DFT results

r2SCAN+rVV10 on r2SCAN geometries predicts that an interstitial Mo atom in organosilicate glass (SiCOH) with 25% CH2 bridges (Fermi level at mid-gap) (remark: not checked against measurements; the glass is a bond-switching model; no lower charge was tried) has a minimum-energy charge state q of 1 e.
transition-state theory on optB88-vdW//r2SCAN+rVV10 gives HfCl4 adsorbed on a full inhibitor layer of methanethiol (bound by MeSH → CH3S* + ½ H2; 6.3 per nm²), less one molecule per cell, on pristine Ru(0001) (1.57 nm² cell) (remark: not checked against measurements; with estimated vibrations) an Arrhenius E_a for molecular desorption at 250 °C of 1.49 eV, a log10 of the first-order rate constant for molecular desorption in s⁻¹ at 150 °C of -0.2, a log10 of the first-order rate constant for molecular desorption in s⁻¹ at 250 °C of 3.2 and a log10 of the first-order rate constant for molecular desorption in s⁻¹ at 350 °C of 5.5.
r2SCAN+rVV10 predicts that a surface Mo atom (bonded to H and 10 Mo, and to P of the adsorbate; level with the adsorbate-free surface's top heavy atom; one of 3 alike) beside reacted PH3 (split into P (on Mo) and 3 × H (on Mo)) on bare Mo(110) (coverage 0.89 per nm²) (remark: other products may be lower) has a r(Mo-H) of 2.01 angstrom, a length of the shortest molybdenum–molybdenum bond of 2.68 angstrom, a longest Mo-Mo bond distance of 3.29 angstrom and a d(Mo–P_ads) of 2.37 angstrom.
r2SCAN-D4/SMD//B3LYP-D4 with no outer waters and a literature proton hydration energy gives the reaction [TaCl2(OH)4]⁻(aq) ⇌ [TaOCl2(OH)3]²⁻(aq) + H⁺(aq) (remark: the same calculation in ωB97M-V/SMD missed its lab check; the method's mean absolute error on like measurements is 4.0 log units) a −log₁₀ K_a (T = 25 °C) of 6.6.
r2SCAN+SOC + Boltzmann transport with a constant relaxation time gives RbTe6 (space group C2/c) (r2SCAN structure, axes b < a < c) (remark: the same calculation in r2SCAN missed its lab check on Hall coefficients for a constant mean free path; without dispersion, so weakly bound layers or chains may lie too far apart; so anisotropic that a polycrystal's value can lie far from the mean; numerically unsure, as it hardly conducts in one direction) a direction-averaged initial slope dρ_H/dB of the ordinary Hall resistivity at 295 K (negative if electron-like) of -16.7 ×10⁻¹⁰ m³/C.
r2SCAN predicts that an O atom (bonded to 1 In, 1 Ga and 1 Zn; to 1 In, 1 Ga and 2 Zn without the defect; 2.56 Å from the defect) at an O vacancy holding two H (charge +2; as one H on metal and a hydroxyl; the missing O was bonded to 2 Ga and 2 Zn; nearest metals Ga at 1.8 Å, Ga at 1.9 Å, Zn at 2.6 Å, Zn at 3.4 Å and Zn at 3.6 Å) in amorphous InGaZnO4 of low density (5.24 g/cm³) (remark: not checked against measurements; a learned potential made the glass; includes a lasting rearrangement of the glass; without the cell's charged background, about 0.2 eV higher per unit of positive charge; with the core hole its sign may differ) has an initial-state O 1s core-level binding energy shift relative to the O average in the defect-free film of -0.39 eV and an initial-state oxygen 1s core-electron binding energy minus that of the same atom without the defect of -0.29 eV.
ωB97M-V/SMD//B3LYP-D4 with 12 explicit outer waters plus a DLPNO-CCSD(T) correction found without them predicts that [ZnF2(H2O)4](aq) ⇌ [ZnF2(OH)(H2O)]⁻(aq) + 2 H2O + H⁺(aq) (remark: the same calculation in ωB97M-V/SMD missed its lab check; the method's mean absolute error on like measurements is 1.9 log units) has a −log₁₀ K_a (T = 25 °C) of 9.8.
transition-state theory on rev-vdW-DF2//r2SCAN+rVV10 gives the etch step (*O)Si(CH3)3 + H2O(g) → *OH + Si(CH3)3(OH)(g) (H2O breaking the last Si-O back bond) on trimethylsilylated α-cristobalite SiO2(101) with 2.4 OSiMe3 and 2.4 OH per nm² (1.63 nm² cell) (remark: r2SCAN+rVV10 missed its lab check on barriers; a higher saddle may lie on the way) a log10 of the rate per empty site in s⁻¹ for gas-phase reactant at 1 Torr crossing the barrier at 250 °C of -8.3, a log10 of the rate per empty site in s⁻¹ for gas-phase reactant at 1 Torr crossing the barrier at 600 °C of -4.3, a log10 of the unimolecular rate constant in s⁻¹ at 25 °C, adsorbed state to transition state of -16.5, a log10 of the unimolecular rate constant in s⁻¹ at 250 °C, adsorbed state to transition state of -4.3 and a log10 of the unimolecular rate constant in s⁻¹ at 600 °C, adsorbed state to transition state of 2.2.
PBEsol on r2SCAN geometries predicts that Cr on Cu's site in CuAl2 (space group I4/mcm) has a local magnetic moment on Cr of 1.64 μ_B.
HSE06 gives CsCl-type LaTl (space group Pm-3m) (r2SCAN structure) an areal ballistic conductance for transport normal to the (001) plane of 0.275 ×10¹⁵ S/m², an areal ballistic conductance for transport normal to the (110) plane of 0.284 ×10¹⁵ S/m² and an areal ballistic conductance for transport normal to the (111) plane of 0.277 ×10¹⁵ S/m².
r2SCAN + Landauer transport gives the Σ37 (743)[-111] symmetric tilt grain boundary in fcc Rh (remark: this method missed its lab check) an AR of 0.407 fΩ m², a mean electron reflectivity of 48.5 % and a conductance per area from the Landauer formula of 1.190 ×10¹⁵ S/m².
r2SCAN+rVV10 predicts that a vacancy of N at the 180° domain wall on (10-10) in wurtzite AlN (the zigzag inversion boundary IDB*, charge +1, one defect per 185 Å² of wall, wall moving held flat) (remark: not checked against measurements) has an intrinsic domain-wall motion barrier (no defect) for the same wall area of 6.034 eV.